Calculated properties

theta-phase CuAl₂, (112)[11̄0] symmetric tilt GB, Cu on Al site, most stable site, one antisite atom per 0.83 nm² by r2SCAN → distance from the Cu antisite atom to the nearest other Cu atom 2.48 Å, smallest Cu-Al interatomic spacing involving the antisite atom 2.49 Å, atomic volume of the Cu antisite from Voronoi tessellation 12.8 Å^3